crystal & symmetry & system & theory & remark & isotropic hyperfine coupling A_iso of the ⁷³Ge nucleus [MHz] & b(⁷³Ge) (hyperfine tensor with A∥ = a + 2b) [MHz] \\
\hline
diamond-cubic Ge & Fd-3m & Au on Ge's site, at the measured lattice, charge -2, spin 1/2, about Cs symmetry, nucleus: Ge with 4 Ge at 2.45 to 2.46 Å, 6.03 Å from the atom with the most spin, mean of 2 alike & PBEsol on HSE06 geometries & not a gapped ground state in this method; sensitive to the k-mesh; the isotropic part lacks core polarization & -9.97 & -1.38 \\